cubic AlF₃ (+3% strain along the [001] axis, no transverse cell relaxation) was studied in DFT-PBEsol, where its elastic strain energy equals 8.450 meV atom⁻¹ and its tension-positive uniaxial stress equals 8.191 GPa. Within DFT-r2SCAN, Pb₂ZnN₂ in I4/mmm, no. 139 (P = 10 GPa) is found to have a computed E_gap of 0.00 eV. Within DFT-PBE, MgGeN₂ in P3m1, no. 156 is found to have a B0 of 128 GPa. Within PBE+U, CaVFeO₄ in Pnma, no. 62 is found to have a cell parameter a of 9.303 angstrom, a b-axis length of 3.064 angstrom and a cell length c of 10.83 angstrom. Mn₃Fe₃GaGe in P4mm, no. 99 (+2.25% (001) biaxial strain) was studied in WC, where its electronic density of states near the Fermi level (within about 0.2 eV) equals 0.826 states/eV per atom, its spin polarisation of the electronic states near the Fermi level equals 18.57 % and its highest spin moment of any atom equals 2.163 μ_B. Within DFT-PBE, K2SbNbO6 in Fm-3m is found to have a B0 of 149 GPa. Within DFT-PBE, CdNiPCl in I4̄m2, no. 119 (fixed MgNiPCl cell) is found to have a nearest-neighbor distance averaged over all atoms of 2.397 angstrom and a mean bond length between the Cd site and its 5 nearest neighbours of 2.487 angstrom. GaAs in P6₃/mmc, no. 194 (P = 1.5 GPa) was studied in rev-vdW-DF2, where its electronic density of states near the Fermi level (within about 0.2 eV) equals 0.245 states/eV per atom and its ⟨vF⟩ equals 5.583 10⁵ m/s. Within SevenNet-0 (machine-learned potential), MgCdZn₂S₄ in P3m1, no. 156 is found to have a stiffness matrix element C44 of 19.64 GPa, a νH of 0.333, an isotropic aggregate VP of 4.927 km/s, an aggregate shear-wave velocity VS of 2.466 km/s and an elastic Debye temperature θD of 292.2 K. LiF in Fm-3m (+0.8% uniaxial strain along [001]) was studied in DFT (LDA), where its average electron effective mass equals 0.97 m_e. Ge₃HfF₁₀ in Pmmm, no. 47 was studied in BLYP, where its directionally averaged hole effective mass (harmonic mean) equals 1.805 m_e. CdHgZn₂S₄ in P3m1, no. 156 (+2% (0001) biaxial strain) was studied in Stillinger-Weber (force field), where its elastic strain energy equals 7.863 meV atom⁻¹ and its mean in-plane normal stress in the tension-positive convention equals 2.745 GPa. Within DFT-PBEsol, TiVSi₄ in F222, no. 22 is found to have an enthalpy of formation of -0.62 eV per atom. B-type Sc2O3 in C2/m was studied in DFT-PBE (remark: doubtful: it includes the strain energy of another functional's geometry), where its enthalpy of formation equals -3.48 eV per atom. Experiment gives Sc2O3 (cubic, Ia-3) a formation enthalpy of -1908 kJ/mol (298 K). Within DFT-PBE, NaLaZr₂O₆ in Pmm2, no. 25 is found to have an enthalpy of formation of -3.18 eV per atom. Mn₃SnC in Pm3̄m, no. 221 (+2% (001) biaxial strain) was studied in DFT-PBE, where its density ρ equals 8.069 g cm⁻³, its nearest-neighbor distance averaged over all atoms equals 2.119 angstrom, its smallest first-neighbour distance of manganese equals 1.927 angstrom, its longest Mn bond length in the first coordination shell equals 1.986 angstrom and its (001) out-of-plane strain equals -1.078 %.